Calculated properties

Task: estimate the r2SCAN+U result for Nb2V4O9 (space group P-3c1).
Answer: energy of formation -2.58 eV per atom

Q: What does DFT-r2SCAN give for the (510) surface plane of Ti5N2 (titanium nitride) (space group C2/c, #15)?
A: The work function is 4.12 eV.

Task: estimate the DFT-r2SCAN result for the (01-14) surface plane of Ta8MoGa2Sn intermetallic (space group P-3m1, #164).
Answer: surface energy 1.94 J/m²

Q: What does DFT-r2SCAN give for SrCdOS (space group P6_3mc, #186)?
A: The bulk modulus is 64 GPa.